DFT results

r2SCAN+rVV10 predicts that the point defect Al<sub>i</sub> in 2H-molybdenum(IV) telluride [P6<sub>3</sub>/mmc] has a shortest Al–Te bond length, q = +1 of 2.77 Å. HSE predicts that Al on Sb's site in rhombohedral Sb2Te3 [R-3m] has a shortest Al–Te bond length, q = 0 of 2.79 Å and an aluminum displacement from the lattice site in the 0 charge state of 0.20 Å.